Computed values

| compound | system | method | remark | relative potential energy (reference: substrate at rest, projectile far from the surface) [eV] |
|---|---|---|---|---|
| adsorbate-free W(100) | one impact of a neutral 25 eV He atom, incident along the normal, on a line that passes 1.65 Å from W at the top and 1.80 Å from W at the top, slab at 0 K, at the moment of the greatest force on the projectile | PBEsol on r2SCAN geometries | not checked against measurements; one trajectory, not a mean | 21.08 |
| adsorbate-free Pt(111) | one impact of a neutral 6.8 eV Xe atom, incident at 45° from the normal, on a line that passes 1.69 Å from Pt at the top and 0.41 Å from Pt at the top, slab at 0 K, at the moment of the greatest force on the projectile | PBEsol on r2SCAN geometries | not checked against measurements; one trajectory, not a mean | 1.69 |
| bare Cu(111) | one impact of a neutral 50 eV Ar atom, incident along the normal, aimed at a point 0.1 Å from the highest Cu atom, on a line that passes 0.10 Å from Cu at the top and 1.36 Å from Cu 2.1 Å below the top, slab at 0 K, at the moment of the greatest force on the projectile | r2SCAN+rVV10 on r2SCAN geometries | not checked against measurements; one trajectory, not a mean | 31.59 |
| graphite(0001) | one impact of a neutral 56 eV Ar atom, incident along the normal, aimed at a point 0.1 Å from the middle of the widest gap between the top atoms, on a line that passes 1.32 Å from C at the top and 1.36 Å from C at the top, slab at 0 K, at the moment of the greatest force on the projectile | PBEsol on r2SCAN geometries | not checked against measurements; one trajectory, not a mean | 21.45 |